{"formula": "YNbSi4", "sg": "I4/mmm", "xc": "MACE-MPA-0 (machine-learned potential)", "softest optical mode frequency at q = 0 (negative if unstable) [cm-1]": -77.09}
{"formula": "Ca2Hf2SnCl5", "sg": "Immm, #71", "xc": "PET-OMat-S (machine-learned potential)", "softest optical mode frequency at q = 0 (negative if unstable) [cm-1]": 44.81}
{"formula": "hexagonal cadmium(II) selenide", "xc": "PET-OMat-S+D3(BJ) (machine-learned potential)", "softest optical mode frequency at q = 0 (negative if unstable) [cm-1]": 31.93}
{"formula": "CuInSe2", "sg": "P-4m2", "xc": "SevenNet-l3i5 (machine-learned potential)", "softest optical mode frequency at q = 0 (negative if unstable) [cm-1]": 49.63}
{"formula": "Ag3Mo", "sg": "Fm-3m, #225", "xc": "DFT-PBE", "remark": "not the ground state", "softest optical mode frequency at q = 0 (negative if unstable) [cm-1]": 123.4}
{"formula": "wurtzite AlAs", "sg": "P63mc", "observed": "AlAs (zincblende, F-43m): electronic permittivity 8.18", "xc": "PBE+D3(BJ)", "softest optical mode frequency at q = 0 (negative if unstable) [cm-1]": 67.09, "mean high-frequency relative permittivity": 9.329}
{"formula": "carbon", "case": "2D form, uniaxial ΔL/L0 = +2.4% along the in-plane direction orthogonal to a shortest lattice vector", "xc": "PET-OMAD-S (machine-learned potential)", "softest optical mode frequency at q = 0 (negative if unstable) [cm-1]": 879.9}
{"formula": "ThPd2Si2", "sg": "I4/mmm, #139", "case": "under biaxial strain of +0.8% in the (001) plane", "xc": "DFT-PBEsol", "softest optical mode frequency at q = 0 (negative if unstable) [cm-1]": 95.66}
{"formula": "Al4SeS3", "sg": "Pm, #6", "xc": "SevenNet-l3i5 (machine-learned potential)", "remark": "doubtful: it relaxed to a cell whose proportions differ from the given one's by over 8%", "softest optical mode frequency at q = 0 (negative if unstable) [cm-1]": 68.64}
{"formula": "CdIn2SnO6", "sg": "P-3m1", "xc": "MACE-MPA-0+D3(BJ) (machine-learned potential)", "softest optical mode frequency at q = 0 (negative if unstable) [cm-1]": 44.94}
{"formula": "YZnFeO4", "sg": "R3m, #160", "xc": "PET-OMat-S (machine-learned potential)", "softest optical mode frequency at q = 0 (negative if unstable) [cm-1]": 93.40}
{"formula": "zirconium(IV) oxide", "sg": "Pca21, #29", "case": "+0.8% [001] uniaxial strain", "observed": "unstrained ZrO2 (phase not stated): electronic permittivity 4.8 (from refractive index squared), refractive index 2.1 (at 633 nm)", "xc": "DFT-PBE", "softest optical mode frequency at q = 0 (negative if unstable) [cm-1]": 115.4, "mean high-frequency relative permittivity": 5.456, "zero-frequency electronic refractive index (directional average)": 2.336}
{"formula": "HfSiC2", "sg": "P63mc", "xc": "PET-OMAD-S (machine-learned potential)", "softest optical mode frequency at q = 0 (negative if unstable) [cm-1]": 44.47}
{"formula": "GePb7C7Sn", "sg": "P3m1, #156", "xc": "MACE-MPA-0 (machine-learned potential)", "softest optical mode frequency at q = 0 (negative if unstable) [cm-1]": 13.34}
{"formula": "hexagonal gallium mononitride", "case": "[1-100] axis strained by +2%, remaining dimensions unchanged", "xc": "GFN1-xTB (tight binding)", "softest optical mode frequency at q = 0 (negative if unstable) [cm-1]": 96.92}
{"formula": "Sc2Al2C2Ge", "sg": "R3m, #160", "xc": "SevenNet-0 (machine-learned potential)", "softest optical mode frequency at q = 0 (negative if unstable) [cm-1]": 58.35}
{"formula": "Ga5Al2SbAs6", "sg": "R3m, #160", "xc": "SevenNet-0 (machine-learned potential)", "softest optical mode frequency at q = 0 (negative if unstable) [cm-1]": 25.81}
{"formula": "MoAl3", "sg": "I4/mmm", "xc": "optB88-vdW", "softest optical mode frequency at q = 0 (negative if unstable) [cm-1]": 181.2}
{"formula": "CoMoSi4", "sg": "Cmmm, #65", "xc": "PET-OMat-S (machine-learned potential)", "softest optical mode frequency at q = 0 (negative if unstable) [cm-1]": -160.7}
{"formula": "ScAl3O6", "sg": "R3", "xc": "MACE-MPA-0 (machine-learned potential)", "softest optical mode frequency at q = 0 (negative if unstable) [cm-1]": 225.6}
{"formula": "BaMnSn2", "sg": "I4/mmm, #139", "xc": "PET-OMat-S (machine-learned potential)", "softest optical mode frequency at q = 0 (negative if unstable) [cm-1]": 19.15}
{"formula": "PbSi2C2Sn", "sg": "Imm2, #44", "xc": "MACE-MPA-0 (machine-learned potential)", "softest optical mode frequency at q = 0 (negative if unstable) [cm-1]": 29.18}
{"formula": "GeSiO4", "sg": "Cmmm, #65", "case": "-2.4% [100] uniaxial strain", "xc": "DFT-PBEsol", "softest optical mode frequency at q = 0 (negative if unstable) [cm-1]": 169.6, "mean high-frequency relative permittivity": 3.912}
{"formula": "Bi2STe2", "case": "2D form", "xc": "PBE+D3(BJ)", "softest optical mode frequency at q = 0 (negative if unstable) [cm-1]": 40.80}